Simulation summary

Task: estimate the SevenNet-0 (machine-learned potential) result for Ta3TiRu4 (Im-3m) (remark: doubtful: the cell and its end members may not have kept one structure).
Answer: enthalpy of mixing ΔH_mix from the Pm-3m end members TiRu and TaRu -1.717 meV per atom